gaseous Cr(CO)4(OH2)⁻ (doublet, anion of: aquatetracarbonylchromium) was studied in ωB97X-D3(BJ), where its largest angle subtended at Cr by C and O equals 176 degrees.